- Al2Co2Ti(110) surface (I4mm, #107), 7.9 Å thick: PBEsol near-Fermi-level density of states (DOS, window half-width ≈ 0.2 eV) 0.862 states/eV per atom
- C49 TiSi2 (Cmcm), (001) surface, 3.6 Å film: LDA near-Fermi-level density of states (DOS, window half-width ≈ 0.2 eV) 0.769 states/eV per atom
- TiHfSe2Te2 (P2/m, #10), 2D slab, 2 monolayers: PBE+D3(BJ) (remark: doubtful: the k-mesh, or the interpolation on it, may be too coarse) near-Fermi-level density of states (DOS, window half-width ≈ 0.2 eV) 0.272 states/eV per atom
- D022 NbAl3 (I4/mmm), (100) surface, 7.6 Å film: optB88-vdW near-Fermi-level density of states (DOS, window half-width ≈ 0.2 eV) 0.626 states/eV per atom
- rocksalt NbC(001) surface, 6.7 Å thick: r2SCAN near-Fermi-level density of states (DOS, window half-width ≈ 0.2 eV) 0.356 states/eV per atom
- NiCoSi4(11-20) surface (R-3m, #166), 9.4 Å thick: rev-vdW-DF2 near-Fermi-level density of states (DOS, window half-width ≈ 0.2 eV) 0.392 states/eV per atom
- Pd2Au3, (100) film, about 8 Å thick ({211} on the underlying cubic axes): PBEsol (remark: doubtful) near-Fermi-level density of states (DOS, window half-width ≈ 0.2 eV) 0.566 states/eV per atom
- NiAs-type CrSb: LDA near-Fermi-level density of states (DOS, window half-width ≈ 0.2 eV) 0.581 states/eV per atom, average band velocity magnitude at EF 4.464 10⁵ m/s, maximum atom-resolved spin moment 2.972 μB [lab value: ordered moment = 2.7 μB (hexagonal, for Cr, neutron diffraction)]
- hcp Cd(10-10) surface (P63/mmc, #194), 10.2 Å thick: PBEsol (remark: doubtful) near-Fermi-level density of states (DOS, window half-width ≈ 0.2 eV) 0.334 states/eV per atom
- Y2C electride: PBE near-Fermi-level density of states (DOS, window half-width ≈ 0.2 eV) 0.913 states/eV per atom, average band velocity magnitude at EF 2.180 10⁵ m/s
- Ta2HfGe2Si4 (C222, #21): PBEsol near-Fermi-level density of states (DOS, window half-width ≈ 0.2 eV) 0.215 states/eV per atom, Hill shear modulus 133.2 GPa, Young's modulus (Voigt–Reuss–Hill average) 317.8 GPa
- Zr2HfCN2(110) surface (I4mm, #107), 6.9 Å thick: PBE near-Fermi-level density of states (DOS, window half-width ≈ 0.2 eV) 0.246 states/eV per atom
- VTiO4(100) surface (Cmmm, #65), 6.4 Å thick: LDA (remark: doubtful) near-Fermi-level density of states (DOS, window half-width ≈ 0.2 eV) 0.305 states/eV per atom, spin polarisation of the electronic states near the Fermi level 37.68 %
- BaN2(010) surface (C2/c, #15), 4.4 Å thick: PBEsol near-Fermi-level density of states (DOS, window half-width ≈ 0.2 eV) 0.547 states/eV per atom
- AuLa(110) surface (Pm-3m, #221), 15.8 Å thick: PBE near-Fermi-level density of states (DOS, window half-width ≈ 0.2 eV) 0.941 states/eV per atom
- TiNbGe2(010) surface (Cmmm, #65), 9.5 Å thick: PBEsol near-Fermi-level density of states (DOS, window half-width ≈ 0.2 eV) 0.700 states/eV per atom